First-principles data

rearranged form of amorphous Si3N4 with NH2 and NH, after adsorbing 6.9 HCl per nm², removal of one surface atom as NH3(g), 1.16 nm² cell
functional: HSE06//r2SCAN+rVV10
remark: not checked against measurements; a rebuilt layer, which a real surface needn't reach; an upper bound; one patch of a glass that a learned potential made
removal energy at the easiest site found, with any ligands taken from the surface: 1.26 eV

HCl/In2O3(111) (bixbyite phase, coverage 3.4 nm⁻², clean starting surface), removal of one surface atom as InCl3(g), A = 1.78 nm² per surface cell
functional: rev-vdW-DF2//r2SCAN+rVV10
remark: not checked against measurements; an upper bound
removal energy at the easiest site found, with any ligands taken from the surface: 3.31 eV

H-covered TiN(100) at a coverage of 22.4 H atoms/nm², starting from the clean surface, removal of one surface atom as TiH(g), A = 0.71 nm² per surface cell
functional: r2SCAN+rVV10
remark: not checked against measurements; a rebuilt layer, which a real surface needn't reach; an upper bound
removal energy at the easiest site found, with any ligands taken from the surface: 7.44 eV

Si(111) with top-site H termination (one H per top Si atom) and 7.8 Br per nm² substituted for H, removal of one surface atom as SiBr2(g), A = 1.15 nm² per surface cell
functional: RPBE//r2SCAN+rVV10
remark: not checked against measurements; an upper bound
removal energy at the easiest site found, with any ligands taken from the surface: 3.74 eV

initially bare RuAl(110), after adsorbing 8.0 I per nm², removal of one surface atom as RuI4(g), 1.00 nm² cell
functional: rev-vdW-DF2//r2SCAN+rVV10
remark: not checked against measurements; an upper bound; r2SCAN+rVV10's magnetism here may be an artefact
removal energy at the easiest site found, with any ligands taken from the surface: 5.58 eV

pre-fluorinated monoclinic HfO2(-111) (rearranged, F-bearing) that has lost 1.5 O/nm² and gained 2 F in place of each lost atom, removal of one surface atom as HfF4(g), A = 1.31 nm² per surface cell
functional: rev-vdW-DF2//r2SCAN+rVV10
remark: not checked against measurements; a rebuilt layer, which a real surface needn't reach; an upper bound
removal energy at the easiest site found, with any ligands taken from the surface: 2.22 eV

F adsorbed on clean Ru(0001), coverage 7.9 nm⁻², removal of one surface atom as RuF5(g), A = 0.76 nm² per surface cell
functional: r2SCAN+rVV10
remark: not checked against measurements; an upper bound
removal energy at the easiest site found, with any ligands taken from the surface: 7.56 eV

cubic TaN(100) + 20.8 Cl/nm² (adsorbed on the bare surface), removal of one surface atom as TaCl5(g), A = 0.77 nm² per surface cell
functional: RPBE//r2SCAN+rVV10
remark: not checked against measurements; a rebuilt layer, which a real surface needn't reach; an upper bound; r2SCAN+rVV10's magnetism here may be an artefact; the slab may be too thin; the starting surface has a lower form
removal energy at the easiest site found, with any ligands taken from the surface: -1.25 eV

monolayer MoS2 with 8.6 × 10¹⁴ cm⁻² of adsorbed chlorine, removal of one surface atom as SCl2(g), A = 1.40 nm² per surface cell
functional: rev-vdW-DF2//r2SCAN+rVV10
remark: not checked against measurements; a rebuilt layer, which a real surface needn't reach; an upper bound; its electronic state is in doubt
removal energy at the easiest site found, with any ligands taken from the surface: 2.13 eV

initially clean m-ZrO2(-111) with an adsorbed HBr density of 6.8 × 10¹⁴ cm⁻², removal of one surface atom as H2O(g), A = 1.33 nm² per surface cell
functional: HSE06//r2SCAN+rVV10
remark: not checked against measurements; a rebuilt layer, which a real surface needn't reach; an upper bound
removal energy at the easiest site found, with any ligands taken from the surface: 0.85 eV

Cl adsorbed on clean Cu(111), coverage 13.7 nm⁻², removal of one surface atom as CuCl(g), A = 0.66 nm² per surface cell
functional: rev-vdW-DF2//r2SCAN+rVV10
remark: not checked against measurements; a rebuilt layer, which a real surface needn't reach; an upper bound
removal energy at the easiest site found, with any ligands taken from the surface: 2.74 eV

Si0.5Ge0.5(100)-(2×1), with one H on each dimer atom, after adsorbing 0.8 HF per nm², removal of one surface atom as SiHF(g), 1.23 nm² cell
functional: HSE06//r2SCAN+rVV10
remark: not checked against measurements; a rebuilt layer, which a real surface needn't reach; an upper bound; one random arrangement of the alloy
removal energy at the easiest site found, with any ligands taken from the surface: 4.12 eV

initially bare NiSi(010), in the setting Pnma, whose b is the shortest axis, after adsorbing 7.1 Br per nm², removal of one surface atom as SiBr4(g), 1.13 nm² cell
functional: RPBE//r2SCAN+rVV10
remark: not checked against measurements; a rebuilt layer, which a real surface needn't reach; an upper bound; the starting surface has a lower form
removal energy at the easiest site found, with any ligands taken from the surface: 0.50 eV

SnO2(110) (rutile, fluorinated, 4.7 terminal + 4.7 bridging F per nm²) after 1:2 replacement of O by F at 1.6 O sites per nm², removal of one surface atom as SnF4(g), A = 1.29 nm² per surface cell
functional: rev-vdW-DF2//r2SCAN+rVV10
remark: not checked against measurements; a rebuilt layer, which a real surface needn't reach; an upper bound; sensitive to the slab's thickness
removal energy at the easiest site found, with any ligands taken from the surface: 2.58 eV

O adsorbed on clean Rh(100), coverage 13.9 nm⁻², removal of one surface atom as Rh(g), A = 1.15 nm² per surface cell
functional: r2SCAN+rVV10
remark: not checked against measurements; a rebuilt layer, which a real surface needn't reach; an upper bound; its electronic state is in doubt; r2SCAN+rVV10's magnetism here may be an artefact
removal energy at the easiest site found, with any ligands taken from the surface: 8.04 eV

initially bare Al(111), after adsorbing 14.5 Br per nm², removal of one surface atom as AlBr(g), 0.83 nm² cell
functional: rev-vdW-DF2//r2SCAN+rVV10
remark: not checked against measurements; a rebuilt layer, which a real surface needn't reach; an upper bound
removal energy at the easiest site found, with any ligands taken from the surface: 1.43 eV

initially bare InP(110), after adsorbing 10.9 F per nm², removal of one surface atom as PF3(g), 1.47 nm² cell
functional: rev-vdW-DF2//r2SCAN+rVV10
remark: not checked against measurements; a rebuilt layer, which a real surface needn't reach; an upper bound
removal energy at the easiest site found, with any ligands taken from the surface: 1.23 eV

Cl-covered NiAl(110) at a coverage of 1.1 Cl atoms/nm², starting from the clean surface, removal of one surface atom as Ni(g), A = 0.92 nm² per surface cell
functional: rev-vdW-DF2//r2SCAN+rVV10
remark: not checked against measurements; an upper bound
removal energy at the easiest site found, with any ligands taken from the surface: 5.50 eV

initially bare CoSi2(111), ending in a Si-Co-Si trilayer, after adsorbing 3.6 F per nm², removal of one surface atom as SiF4(g), A = 1.10 nm² per surface cell
functional: r2SCAN+rVV10
remark: not checked against measurements; an upper bound
removal energy at the easiest site found, with any ligands taken from the surface: 1.39 eV

HCl/Y2O3(111) (bixbyite phase, coverage 3.1 nm⁻², clean starting surface), removal of one surface atom as YCl3(g), A = 1.94 nm² per surface cell
functional: rev-vdW-DF2//r2SCAN+rVV10
remark: not checked against measurements; a rebuilt layer, which a real surface needn't reach; an upper bound
removal energy at the easiest site found, with any ligands taken from the surface: 7.29 eV

initially clean wurtzite ZnO(10-10) surface after adsorption of 4.5 HF molecules per nm², removal of one surface atom as H2O(g), A = 1.34 nm² per surface cell
functional: RPBE//r2SCAN+rVV10
remark: not checked against measurements; a rebuilt layer, which a real surface needn't reach; an upper bound
removal energy at the easiest site found, with any ligands taken from the surface: 1.03 eV

initially bare anatase TiO2(101), after replacing 5.2 O per nm² by 2 Br each, removal of one surface atom as TiBr4(g), 1.16 nm² cell
functional: HSE06//r2SCAN+rVV10
remark: not checked against measurements; a rebuilt layer, which a real surface needn't reach; an upper bound
removal energy at the easiest site found, with any ligands taken from the surface: 2.21 eV

S adsorbed on clean Ni(111), coverage 4.8 nm⁻², removal of one surface atom as Ni(g), A = 0.62 nm² per surface cell
functional: rev-vdW-DF2//r2SCAN+rVV10
remark: not checked against measurements; an upper bound; its electronic state is in doubt
removal energy at the easiest site found, with any ligands taken from the surface: 5.88 eV

reconstructed, initially clean β-Ga2O3(010) slab with 2 Cl substituted for each of 2.9 O atoms per nm², removal of one surface atom as GaCl3(g), A = 1.37 nm² per surface cell
functional: RPBE//r2SCAN+rVV10
remark: not checked against measurements; a rebuilt layer, which a real surface needn't reach; an upper bound
removal energy at the easiest site found, with any ligands taken from the surface: 1.42 eV